hexagonal C2InSeZr4 (space group P-6m2), neutral vacant In site (Va_In), 32-atom cell by LDA -> density of states within about 0.4 eV of the Fermi level 0.362 states/eV per atom
TaRhCoZn (space group F-43m), (110) surface, 8.5 Å film by r²SCAN -> density of states within about 0.2 eV of the Fermi level 0.577 states/eV per atom, spin polarisation near the Fermi level 5.32 %, largest spin moment on one atom 1.123 μB
triclinic Ca3RhSr (space group P-1) by r²SCAN -> formation energy -0.2 eV/atom
cubic WN (tungsten mononitride) (space group Pm-3m), O on the N site (O_N), 1 in 12 by rMS-RPBEl -> density of states within about 0.4 eV of the Fermi level 0.288 states/eV per atom
Bi5SbSe3Te6, neutral Se-on-Te antisite (site 4 of 6) in a sheet, 30-atom cell by r²SCAN+rVV10 (remark: doubtful) -> ionization energy 5.7 eV
CrSi4P4 (space group P1) by r²SCAN -> density of states within about 0.4 eV of the Fermi level 0.188 states/eV per atom, spin polarisation near the Fermi level -93.82 %, largest spin moment on one atom 2.250 μB
orthorhombic Be2Zr (space group Cmmm) by HSE06 -> calculated band gap 0.0 eV
cubic AlCs2F6Na (space group Fm-3m) by r²SCAN -> formation energy -3.4 eV/atom
monoclinic CGa3P3Si (space group Pm) by PBEsol -> bulk modulus 104 GPa
cubic CrFe4Ir (space group F-43m), neutral vacant Cr site (Va_Cr), 24-atom cell, from the pure elements by PBEsol (remark: doubtful) -> formation energy 3.5 eV
Ag5Zr3, thin film exposing the (110) face, about 7 Å thick, with Zn for the outermost Ag by PBEsol -> work function 4.0 eV
monoclinic Ge6Se3SnTe4 (space group Cm), In on the Sn site (In_Sn), 1 in 4 by HSE06 -> calculated gap between filled and empty levels 0.000 eV